{"compound": "luzonite Ga3AlAs4", "system": "Br on As's site, an ordered alloy", "method": "r²SCAN", "d_min(Br–Al), q = +2 [Å]": 2.59, "distance of the Br atom from the lattice site, charge +2 [Å]": 0.05, "d_min(Br–Al), q = 0 [Å]": 2.51, "distance of the Br atom from the lattice site, charge 0 [Å]": 0.08}